At the B2GP-PLYP-D3(BJ)//ωB97X-D3(BJ) level, gaseous InMe2(NHMe) (name: dimethyl(methylamido)indium) (remark: not checked against measurements) shows a vertical ionization energy of 7.97 eV, an adiabatic ionization energy of 7.35 eV, an adiabatic electron affinity of 0.18 eV and an anion vertical detachment energy of 0.91 eV.

At the r2SCAN-D4//ωB97X-D3(BJ) level, gaseous AlH3 (name: aluminium trihydride) (remark: this method's mean absolute error is over its lab check's limit) shows a vertical ionization energy of 11.01 eV.

At the ωB97M-V//ωB97X-D3(BJ) level, gaseous TiH2F (name: fluorodihydridotitanium) (remark: not checked against measurements; an electronic state is unsure) shows a vertical ionization energy of 9.19 eV, an adiabatic ionization energy (the cation is rearranged) of 7.50 eV, a vertical electron affinity of 0.88 eV and an adiabatic electron affinity of 1.17 eV.

At the B2GP-PLYP-D3(BJ)//ωB97X-D3(BJ) level, gaseous Ni(CO)2(NH3) (name: amminedicarbonylnickel) (remark: not checked against measurements; the double hybrid and the other functionals disagree) shows a vertical ionization energy of 8.68 eV and an adiabatic ionization energy of 8.25 eV.

At the ωB97M-V//ωB97X-D3(BJ) level, gaseous Al(SiH3) (name: (silyl)aluminium) (remark: not checked against measurements) shows a vertical ionization energy of 7.58 eV, an adiabatic ionization energy of 7.34 eV, a vertical electron affinity of 0.47 eV, an adiabatic electron affinity of 0.57 eV and an anion vertical detachment energy of 0.60 eV.

According to r2SCAN-D4//ωB97X-D3(BJ), gaseous AgCl(PH3) (name: chloro(phosphine)silver) (remark: not checked against measurements) has a vertical ionization energy of 9.36 eV, an adiabatic ionization energy of 9.32 eV, a vertical electron affinity of 0.25 eV, an adiabatic electron affinity of 0.52 eV and an anion vertical detachment energy of 1.20 eV.

According to CCSD(T)//ωB97X-D3(BJ), gaseous ZnH(iPr) (name: hydrido(isopropyl)zinc) (remark: not checked against measurements) has a vertical ionization energy of 9.04 eV and an adiabatic ionization energy of 8.42 eV.

According to B2GP-PLYP-D3(BJ)//ωB97X-D3(BJ), gaseous RhH(CO)2 (name: dicarbonylhydridorhodium) (remark: not checked against measurements) has a vertical ionization energy of 8.43 eV, an adiabatic ionization energy of 8.25 eV, a vertical electron affinity of 1.00 eV, an adiabatic electron affinity of 1.39 eV and an anion vertical detachment energy of 2.04 eV.

At the PBE0-D3(BJ)//ωB97X-D3(BJ) level, gaseous Se(SiMe3)F (name: fluoro(trimethylsilyl)selenium) (remark: not checked against measurements) shows a vertical ionization energy of 8.68 eV, an adiabatic ionization energy of 8.39 eV, a vertical electron affinity of 0.21 eV, an adiabatic electron affinity (the anion is rearranged) of 1.95 eV and an anion vertical detachment energy (the anion is rearranged) of 3.61 eV.

According to ωB97M-V//ωB97X-D3(BJ), gaseous Ag(Me-amd) (name: (N,N'-dimethylacetamidinato)silver) (remark: not checked against measurements) has a vertical ionization energy of 6.78 eV, an adiabatic ionization energy of 6.59 eV, a vertical electron affinity of 0.44 eV, an adiabatic electron affinity (the anion is rearranged) of 0.83 eV and an anion vertical detachment energy (the anion is rearranged) of 1.46 eV.

According to CCSD(T)//ωB97X-D3(BJ), gaseous Se(NMe2)(OH) (name: (dimethylamido)(hydroxo)selenium) (remark: not checked against measurements) has a vertical ionization energy of 8.70 eV, an adiabatic ionization energy of 7.84 eV, an adiabatic electron affinity of 0.22 eV and an anion vertical detachment energy of 1.73 eV.

At the ωB97M-V//ωB97X-D3(BJ) level, gaseous SiHBr2I (name: dibromoiodosilane) shows a vertical ionization energy of 9.95 eV and an adiabatic ionization energy of 9.66 eV.

According to PBE0-D3(BJ)//ωB97X-D3(BJ), gaseous Fe(PF3)2 (name: bis(trifluorophosphine)iron) (remark: not checked against measurements) has a vertical ionization energy of 7.44 eV, an adiabatic ionization energy of 6.17 eV, a vertical electron affinity of 1.37 eV, an adiabatic electron affinity of 1.64 eV and an anion vertical detachment energy of 1.88 eV.

According to B2GP-PLYP-D3(BJ)//ωB97X-D3(BJ), gaseous YMe3 (name: trimethylyttrium) (remark: not checked against measurements) has a vertical ionization energy of 8.38 eV, an adiabatic ionization energy of 7.72 eV, a vertical electron affinity of 0.64 eV, an adiabatic electron affinity of 0.79 eV and an anion vertical detachment energy of 0.84 eV.

At the CCSD(T)//ωB97X-D3(BJ) level, gaseous Sb(OH)3 (name: trihydroxoantimony) (remark: not checked against measurements) shows a vertical ionization energy of 10.50 eV, an adiabatic ionization energy of 9.79 eV, an adiabatic electron affinity of 0.15 eV and an anion vertical detachment energy of 1.87 eV.

At the CCSD(T)//ωB97X-D3(BJ) level, gaseous WOCl4 (name: tetrachlorooxotungsten) (remark: not checked against measurements) shows a vertical ionization energy of 11.04 eV, an adiabatic ionization energy of 10.40 eV, a vertical electron affinity of 3.46 eV, an adiabatic electron affinity of 3.71 eV and an anion vertical detachment energy of 3.87 eV.

According to CCSD(T)//ωB97X-D3(BJ), gaseous ZrOF2 (name: difluorooxozirconium) (remark: not checked against measurements) has a vertical ionization energy of 11.61 eV, an adiabatic ionization energy of 10.69 eV, a vertical electron affinity of 1.50 eV, an adiabatic electron affinity of 1.66 eV and an anion vertical detachment energy of 1.75 eV.

At the B2GP-PLYP-D3(BJ)//ωB97X-D3(BJ) level, gaseous InHCl (name: chlorohydridoindium) (remark: not checked against measurements) shows a vertical ionization energy of 8.44 eV, an adiabatic ionization energy of 7.38 eV, a vertical electron affinity of 1.69 eV, an adiabatic electron affinity of 2.17 eV and an anion vertical detachment energy of 2.46 eV.

At the B2GP-PLYP-D3(BJ)//ωB97X-D3(BJ) level, gaseous Ta(NMe2)3 (name: tris(dimethylamido)tantalum) (remark: not checked against measurements) shows a vertical ionization energy of 4.96 eV and an adiabatic ionization energy of 4.88 eV.

At the ωB97M-V//ωB97X-D3(BJ) level, gaseous COS (name: carbonyl sulfide) shows a vertical ionization energy of 11.21 eV and an adiabatic ionization energy of 11.07 eV.

According to CCSD(T)//ωB97X-D3(BJ), gaseous InMe(OMe)2 (name: dimethoxo(methyl)indium) (remark: not checked against measurements) has a vertical ionization energy of 9.49 eV, an adiabatic ionization energy of 8.66 eV, an adiabatic electron affinity of 0.95 eV and an anion vertical detachment energy of 1.88 eV.

According to B2GP-PLYP-D3(BJ)//ωB97X-D3(BJ), gaseous GeH2(OH)2 (name: dihydroxygermane) (remark: not checked against measurements) has a vertical ionization energy of 11.46 eV and an adiabatic ionization energy of 10.64 eV.

At the PBE0-D3(BJ)//ωB97X-D3(BJ) level, gaseous SnHF (name: fluorohydridotin) (remark: not checked against measurements) shows a vertical ionization energy of 9.45 eV, an adiabatic ionization energy of 9.28 eV, a vertical electron affinity of 1.11 eV, an adiabatic electron affinity of 1.20 eV and an anion vertical detachment energy of 1.25 eV.

At the B2GP-PLYP-D3(BJ)//ωB97X-D3(BJ) level, gaseous Ru(chd)(CO)3 (name: tricarbonyl(1,3-cyclohexadiene)ruthenium) (remark: not checked against measurements) shows a vertical ionization energy of 8.37 eV, an adiabatic ionization energy of 7.70 eV, an adiabatic electron affinity (the anion is rearranged) of 0.50 eV and an anion vertical detachment energy (the anion is rearranged) of 2.31 eV.